First-principles data

Calculations on Ir₇Mg₄As₆ in Im3̄m with DFT-r2SCAN (remark: metallic, and in good metals electrons carry most of the heat) yield an electronic part of the thermal conductivity at room temperature derived from the electrical resistivity via the W–F law of 7.4 W/mK, a K/G of 2.43, a speed of longitudinal sound waves of 4.78 km/s, a shear-wave speed c_s of 2.46 km/s, a Debye velocity of 2.76 km/s, a characteristic Debye temperature Θ of 328 K and a κ_min of 0.86 W/mK.

Calculations on NiVTi₂ in P4/mmm with DFT-r2SCAN (remark: metallic, and in good metals electrons carry most of the heat) yield a carrier thermal conductivity LσT at room temperature calculated with PBEsol of 23 W/mK, a K/G of 3.21, a speed of longitudinal sound waves of 5.81 km/s, a shear-wave speed c_s of 2.72 km/s, a Debye velocity of 3.07 km/s, a characteristic Debye temperature Θ of 376 K and a κ_min of 1.1 W/mK.

Calculations on CuZrHf₂ in P4/mmm with DFT-r2SCAN (remark: metallic, and in good metals electrons carry most of the heat) yield an electronic part of the thermal conductivity at room temperature derived from the electrical resistivity via the W–F law of 15 W/mK, a K/G of 2.23, a speed of longitudinal sound waves of 4.14 km/s, a shear-wave speed c_s of 2.19 km/s, a Debye velocity of 2.45 km/s, a characteristic Debye temperature Θ of 270 K and a κ_min of 0.65 W/mK.

With DFT-r2SCAN, we obtain for InAu₂Dy₂ in P4/mbm (remark: metallic, and in good metals electrons carry most of the heat) an electronic part of the thermal conductivity at room temperature derived from the electrical resistivity via the W–F law of 15 W/mK, a K/G of 2.62, a speed of longitudinal sound waves of 3.40 km/s, a shear-wave speed c_s of 1.71 km/s, a Debye velocity of 1.92 km/s, a characteristic Debye temperature Θ of 201 K and a κ_min of 0.47 W/mK.

Calculations on AuAgZr₆ in Pm3̄ with DFT-r2SCAN (remark: metallic, and in good metals electrons carry most of the heat) yield an electronic part of the thermal conductivity at room temperature derived from the electrical resistivity via the W–F law of 12 W/mK, a K/G of 2.46, a speed of longitudinal sound waves of 4.59 km/s, a shear-wave speed c_s of 2.36 km/s, a Debye velocity of 2.64 km/s, a characteristic Debye temperature Θ of 284 K and a κ_min of 0.68 W/mK.

With DFT-r2SCAN, we obtain for Co₂DyB₂ in I4/mmm (remark: metallic, and in good metals electrons carry most of the heat) an electronic part of the thermal conductivity at room temperature derived from the electrical resistivity via the W–F law of 60 W/mK, a K/G of 1.36, a speed of longitudinal sound waves of 6.02 km/s, a shear-wave speed c_s of 3.67 km/s, a Debye velocity of 4.05 km/s, a characteristic Debye temperature Θ of 532 K and a κ_min of 1.4 W/mK.

With DFT-r2SCAN, we obtain for MoSc in P4/nmm (remark: metallic, and in good metals electrons carry most of the heat) an electronic part of the thermal conductivity at room temperature derived from the electrical resistivity via the W–F law of 39 W/mK, a K/G of 1.81, a speed of longitudinal sound waves of 5.37 km/s, a shear-wave speed c_s of 3.03 km/s, a Debye velocity of 3.37 km/s, a characteristic Debye temperature Θ of 372 K and a κ_min of 0.88 W/mK.

With DFT-r2SCAN, we obtain for AuPdCa₂ in Fm3̄m (remark: metallic, and in good metals electrons carry most of the heat) an electronic part of the thermal conductivity at room temperature derived from the electrical resistivity via the W–F law of 59 W/mK, a K/G of 2.38, a speed of longitudinal sound waves of 3.54 km/s, a shear-wave speed c_s of 1.84 km/s, a Debye velocity of 2.06 km/s, a characteristic Debye temperature Θ of 217 K and a κ_min of 0.50 W/mK.